DFT results

Q: What does r2SCAN+U give for LiMnVF6 (space group P42nm)?
A: The relative volume increase over the lattice with all lithium extracted is -2.5 %, the mean deinsertion voltage from the starting composition to the Li-free host is 4.26 V, the average lithium binding energy Eb is 4.26 eV/atom, the energy above competing phases after complete Li removal is 33 meV per atom and the E_hull after complete Li extraction is 33 meV per atom.

Task: estimate the r2SCAN meta-GGA result for NiPd2Zn (space group No. 123).
Answer: ΔHf -0.26 eV/atom

Q: What does r2SCAN+rVV10 give for ZrOsSe (space group F-43m)?
A: The ΔHf is -0.38 eV/atom.

Task: estimate the r2SCAN meta-GGA result for Fr2Cu3O4 (space group No. 166) (remark: the magnetic order is undecided).
Answer: largest local moment 0.57 Bohr magnetons, μ0M 0.20 T and E(lowest non-FM order) − E(FM) 0.0 meV per magnetic atom